First-principles data

ωB97M-V/SMD//B3LYP-D4 run on Hf–O bond cleavage in Hf(OH)F2-OHf(OH)3 (a cluster model of HfO2) by F⁻ in aqueous solution, 1 M etchant, 3 more waters treated explicitly, bond from the metal to the incoming group forms first (remark: this method missed its lab check; the change with temperature is unreliable; the metal has fewer neighbors than in many solids, so may react far more easily than its film; the metal may hold too few waters; ωB97M-V's barriers on metals are below measured ones; forms with a further bridge, which can be much lower, were left out) finished: Gibbs energy barrier at 80 °C (largest rise from the reactants or any minimum reached first) = 72.4 kJ/mol, log10 of the Eyring rate per bond in s⁻¹ (80 °C, 1 mol/L of etchant) = 2.2
binary-encounter-Bethe (BEB) theory on Hartree-Fock orbitals with an ωB97M-V threshold run on gaseous ZnMe(hfac), name: (hexafluoroacetylacetonato)(methyl)zinc (remark: this method missed its lab check) finished: peak total electron-impact ionization cross section = 19.9 Å²
HSE06 ΔSCF on r2SCAN geometries run on amorphous indium zinc oxide with an atomic In:Zn ratio of 1:1, nearest metal to an H on metal at an O vacancy holding two H (charge +2) (remark: not checked against measurements; a learned potential made the glass; some sites include a lasting rearrangement of the glass) finished: scatter (1σ) of the core-level In 3d binding-energy shift (over 4 sites where that is In) = 0.24 eV
r²SCAN run on titanium silicocarbide (P63/mmc, #194), gallium diffusion via vacancies, on the Si sublattice, in a pair with one Si vacancy (remark: not checked against measurements; activation energies built on it missed their lab check) finished: migration barrier (within the (001) plane) = 0.86 eV, top of the highest hop in which the guest moves (above the lowest guest-vacancy pair) = 0.86 eV
r²SCAN run on P on the Al site at the coincidence interface between Al3Sc(111) and Ti-terminated TiN(111), A = 0.87 nm² per solute, coincidence lattice of 1:4 surface meshes, azimuthal rotation 0°, TiN strained by -3.4% and -3.4% (remark: this method missed its lab check; an idealized interface, with no sites tried inside the TiN; the conductor would break within itself first) finished: Rice-Wang change in the work of separation per solute atom (negative if embrittling) (solute on the Al3Sc fracture surface) = -0.58 eV, change in the work of separation per area (solute on the Al3Sc fracture surface) = -0.11 J/m²
ωB97X-D3(BJ) run on TS of the protolysis SiH3N(CH3)2(g) + H2O2(g) → SiH3OOH(g) + HN(CH3)2(g), on the singlet surface finished: Si-N distance (breaking bond) = 1.85 Å, Si-N Mayer bond order (breaking bond) = 0.81, H-O distance (breaking bond) = 1.32 Å, H-O Mayer bond order (breaking bond) = 0.40, Si-O distance (forming bond) = 2.25 Å, Si-O Mayer bond order (forming bond) = 0.37
GGA-PBEsol run on β-Si3N4(0001) with 6.0 NH2 and 6.0 NH per nm², band of the Si-N stretch of NH2 bonded to Si (mixed with the motion of the slab's own bonds; 2 modes per cell) at the reacting site after the step N-H* + RuCp2 → N-Ru(C5H5)* + CpH, 1.5 nm² cell (remark: the product may have lower forms) finished: mean length of the stretching bonds = 1.717 Å
harmonic transition-state theory on optB88-vdW//rev-vdW-DF2 run on dissociation of adsorbed HCHO into adsorbed CH2 and O on Mo(110) with 2.3 preadsorbed Cp ligands per nm², simulation cell of 1.75 nm² in the surface plane (remark: the same calculation in rev-vdW-DF2 missed its lab check on clean surfaces' barriers) finished: log10 of the forward rate constant in s⁻¹ (200 °C) = 9.0, log10 of the forward rate constant in s⁻¹ (300 °C) = 9.8, log10 of the forward rate constant in s⁻¹ (400 °C) = 10.3, log10 of the backward rate constant in s⁻¹ (300 °C, per site at unit coverages) = -5.9
ωB97M-V//r2SCAN+rVV10 run on bare MgO(100) surface, reaction TiCl4 → TiCl3* + Cl* (dissociative adsorption), 1.41 nm² slab cell (remark: r2SCAN+rVV10 missed its lab check on barriers; the saddle covers only part of the step) finished: activation barrier (from the adsorbed state) = 1.05 eV, transition-state energy (relative to the separated reactants) = -1.36 eV
rev-vdW-DF2 run on reaction CO2* → CO* + O* on Al-terminated RuAl(100) precovered with 11.2 CO per nm², simulation cell of 1.07 nm² in the surface plane (remark: not checked against measurements; an adsorbed state may be short-lived; the layer rearranges into a higher form than its reference, and a lower one may exist) finished: reaction energy (each species adsorbed separately) = 0.85 eV
PBEsol on r2SCAN geometries run on V2AlC (P63/mmc), Ti migration by the vacancy mechanism, on Al's site, paired with a vacancy of Al (remark: the same calculation in r2SCAN missed its lab check) finished: activation energy of diffusion at a fixed vacancy concentration = 1.03 eV
HSE run on α-quartz germania, vacancy–yttrium defect pair (VO–YGe), spin-1/2 center with charge 0 and roughly C1 symmetry (remark: this charge is never the stable one) finished: net spin on all the Ge atoms = 0.54 electrons, net spin on all the O atoms = 0.46 electrons, net spin on all the Y atoms = 0.00 electrons
r2SCAN with semicore states run on amorphous gallium zinc oxide with an atomic Ga:Zn ratio of 1:5, Zn atom (bonded to 4 O at 1.93 to 2.15 Å), no defects, quench #5 (remark: such values missed their lab check; a learned potential made the glass) finished: quadrupole coupling C_Q of ⁶⁷Zn = 25.2 MHz
optB86b-vdW on r2SCAN geometries run on vanadium mononitride (P-6m2, #187), palladium diffusion via vacancies, substituting for V, as a complex with a vacant V site (remark: not checked against measurements; a structure wasn't relaxed in its final electronic state; activation energies built on it missed their lab check) finished: migration barrier (within the (001) plane) = 3.09 eV, upper bound on the migration barrier (in all three dimensions) = 3.09 eV
HSE06 band edges on the r2SCAN+rVV10 line-up run on shorted capacitor of polar (Pca21) Hf0.5Zr0.5O2 (001) on Ti-ended TiN(111) and under Ir(111), 8 cation planes thick, ordered alloy, rock-salt TiN and fcc Ir strained to fit the film, abrupt single-domain model, polarization counted from cubic fluorite, polarized away from the top interface (remark: this method missed its lab check; the top electrode is strained by up to 6.9%; the film became distorted at an interface) finished: electron barrier (interface that the polarization points away from) = 2.53 eV, electron barrier (interface that the polarization points toward) = 0.90 eV, hole barrier (interface that the polarization points away from) = 3.19 eV, hole barrier (interface that the polarization points toward) = 4.81 eV
optB88-vdW//rev-vdW-DF2 run on the reaction SiH3CH3* → SiH2CH3* + H* on Ni/Si-terminated NiSi(111) precovered with 1.9 dmap per nm², 1.54 nm² cell, dmap: 1-dimethylamino-2-propoxide (remark: the same calculation in rev-vdW-DF2 missed its lab check on clean surfaces' barriers; the layer has a lower arrangement that the search missed; the saddle has no imaginary mode on a rigid slab; the barrier may be too low, as DFT didn't follow the whole path; any barrier to entering the layer is left out) finished: energy of the transition state relative to the gas-phase reactant = -0.37 eV
RPBE on r2SCAN geometries run on TiSi2 (Fddd), Y migration by the vacancy mechanism, on Ti's site, paired with a vacancy of Ti, axes a < b < c (remark: not checked against measurements) finished: solute-vacancy binding energy (positive if they attract) = 0.20 eV
RPBE//rev-vdW-DF2 run on surface step H2O* + I* ⟶ HI* + OH* on Mo5Si3(110) terminated by Si (remark: not checked against measurements) finished: reaction energy (each species adsorbed separately) = 1.01 eV
harmonic transition-state theory on optB88-vdW//rev-vdW-DF2 run on the reaction Al(C2H5)3* → Al(C2H5)2* + C2H5* on Al-terminated Al3Ta(110) precovered with 7.2 Cl per nm², 1.4 nm² cell (remark: the same calculation in rev-vdW-DF2 missed its lab check on clean surfaces' barriers; the barrier may be far too high, as the path may not begin at the reactant's lowest pose; the surface itself rearranges; counts from the reactant's rearranged layer; the top may be too high, as its layer is in a higher form than the reactant's; may include a further rebuilding of the surface; any barrier to entering the layer is left out; may be too fast, as any rise to the separated fragments isn't counted) finished: log10 of the reaction probability per collision from the gas (300 °C, if the layer doesn't block it) = -3.7
r2SCAN+rVV10 run on AlN in the flat-layer P6_3/mmc-type hexagonal structure (planarity imposed), with Be on 4.17% and Si on 4.17% of cation sites, relaxed lattice parameters and positions (zero stress), one Al44Be2Si2N48 SQS, no configurational averaging finished: effective coordination number of Al = 4.6, mean bond length of Al = 1.938 Å, effective coordination number of Be = 3.8, mean bond length of Be = 1.846 Å, effective coordination number of Si = 4.4, mean bond length of Si = 1.824 Å
DD-PBE0 on HSE06 geometries run on aluminum nitride, silicon–oxygen defect pair (SiAl–ON), charge +1, spin 1/2, about Cs symmetry, nucleus: Al with 4 N at 1.87 to 1.92 Å, 3.02 Å from the atom with the most spin, mean of 2 alike (remark: this charge is never the stable one; the isotropic part lacks core polarization) finished: isotropic ²⁷Al hyperfine coupling a = 30.5 MHz, axial ²⁷Al hyperfine coupling b (A∥ = a + 2b) = 1.76 MHz
r2SCAN+rVV10//rev-vdW-DF2 run on dissociation step *CH3N(C)CH2CN(CH)CH3 → *CH3N(C)CH2CNCH3 + *CH on the (0001) facet of Co (remark: not checked against measurements; its magnetic state may differ from rev-vdW-DF2's) finished: reaction energy (each species adsorbed separately) = -0.78 eV
PBEsol on r2SCAN geometries run on Ti2AlC (P63/mmc, #194), lithium diffusion via vacancies, on the Al sublattice, in a pair with one Al vacancy (remark: the same calculation in r2SCAN missed its lab check; a structure wasn't relaxed in its final electronic state) finished: activation energy of diffusion at a fixed vacancy concentration = 0.79 eV
LAK on r2SCAN geometries run on amorphous indium zinc oxide with an atomic In:Zn ratio of 2:1, In atom (bonded to 6 O; 3.61 Å from the defect) at two interstitial H from a split H2 (charge 0; as one H on metal and a hydroxyl; the metals nearest to either H are Zn at 1.6 Å, Zn at 2.4 Å, In at 2.5 Å, Zn at 2.6 Å and In at 2.7 Å) (remark: such values missed their lab check, which had only other elements; a learned potential made the glass) finished: quadrupole coupling C_Q of ¹¹⁵In = -190 MHz
GGA-PBEsol run on vacancy-compensated Er-doped Pca2₁ HfO2, Er on 6.25% of cation sites and vacancies on 1.56% of O sites, ε = -2% (biaxial), (001) film, Hf30Er2O63 SQS supercell, uniform P reversal, spacer and polar layers trading places (remark: not checked against measurements) finished: switching barrier = 64.2 meV per formula unit, energy of the reversed state relative to the start, with the dopants left in place = 21.4 meV per formula unit, spontaneous polarization (half the charge switched along c) = 55.1 μC/cm²
PBE0-D3(BJ)/SMD//B3LYP-D4 run on cleavage of the Si–O bond by H3PO4 in water for the SiH2(GeH3)-OH cluster model of SiGe, reactants plus 3 explicit H2O, etchant conc. 1 M, direct non-adduct route (remark: this method missed its lab check) finished: Gibbs energy of the reactant complex relative to the separated reactants (25 °C) = 19.8 kJ/mol, Gibbs energy of the transition state relative to the separated reactants (Si-O forms, Si-O breaks and 3 H transfers, 25 °C) = 63.4 kJ/mol, Gibbs energy of the product complex relative to the separated reactants (25 °C) = 1.9 kJ/mol
r2SCAN molecular dynamics run on initially bare Si(111), with adatoms and rest atoms (2×2), then modified (added H: 1.3 per nm²), recoil ejection of SiH from the surface, kick along the outward normal to the group SiH as a whole, which has 3 Si-Si bonds to the surface and whose Si lies 1.49 Å below the highest atom, 1.54 nm² cell at 0 K (remark: not checked against measurements) finished: outward kinetic energy left to the SiH once it has escaped (estimated after a recoil of 9.114 eV) = 0.25 eV, outward kinetic energy left to the SiH once it has escaped (estimated after a recoil of 10.06 eV) = 1.53 eV
HSE run on hafnium orthosilicate (I41/amd, #141), silicon–lanthanum defect pair (SiHf–LaHf), charge -2, spin 1/2, about C1 symmetry, nucleus: O with 2 Si at 1.64 to 1.71 Å and 1 La at 2.46 Å, 1.71 Å from the atom with the most spin finished: principal ¹⁷O hyperfine value (smallest in size) = -53.3 MHz, principal ¹⁷O hyperfine value (middle in size) = -53.7 MHz, principal ¹⁷O hyperfine value (largest in size) = -71.3 MHz, core-polarization part of the isotropic ¹⁷O hyperfine coupling = 3.45 MHz
PBEsol on r2SCAN geometries run on hafnium diboride (P6/mmm, #191), molybdenum diffusion via vacancies, Hf-site species + V_Hf pair, chemical-potential range cut off by elemental precipitation or spontaneous vacancies, stability against other compounds not imposed (remark: the same calculation in r2SCAN missed its lab check; may not be converged with the cell's size; a lower path may be missing; diffusion in real samples may be far faster) finished: activation energy of diffusion with equilibrium vacancies (Hf-rich) = 11.44 eV, activation energy of diffusion with equilibrium vacancies (B-rich) = 8.20 eV
transition-state theory on rev-vdW-DF2//r2SCAN+rVV10 run on bare wurtzite ZnO(10-10), reaction InMe3 → InMe2* + Me* (dissociative adsorption), 1.34 nm² cell (remark: r2SCAN+rVV10 missed its lab check on barriers; a lower path may exist) finished: log10 of the rate constant of crossing the barrier in s⁻¹ (from the adsorbed state, 100 °C) = 3.6, log10 of the rate constant of crossing the barrier in s⁻¹ (from the adsorbed state, 200 °C) = 5.4, log10 of the rate constant of crossing the barrier in s⁻¹ (from the adsorbed state, 300 °C) = 6.5, log10 of the rate constant of crossing the barrier in s⁻¹ (from the adsorbed state, 400 °C) = 7.3
G0W0@ωB97X-D3(BJ)//ωB97X-D3(BJ) run on gaseous In(OAc)3, name: tris(acetato)indium finished: binding energy of occupied level 1 (counted from the highest, with levels of like energy grouped) = 10.8 eV
GGA-PBEsol run on body-centered cubic tantalum metal, tantalum-vacancy-assisted migration of tantalum-site niobium, path: the lowest for long-range travel (remark: a rival form or path lies close; this method missed its lab check) finished: migration volume (positive if pressure raises the barrier) = 0.5 Å³, slope of the migration barrier with tensile biaxial strain in the (110) plane (minimum over orientations) = -58 meV/%, slope of the migration barrier with tensile biaxial strain in the (110) plane (maximum over orientations) = 43 meV/%, slope of the migration barrier with tensile strain under uniaxial stress along [100] (minimum over orientations) = -3 meV/%, slope of the migration barrier with tensile strain under uniaxial stress along [100] (maximum over orientations) = 0 meV/%